cubic TaN
functional: AM05
Poisson's ratio (Hill average): 0.336
longitudinal speed of sound in a polycrystal: 5.890 km/s
transverse speed of sound in a polycrystal: 2.925 km/s
elastic Debye temperature: 447.1 K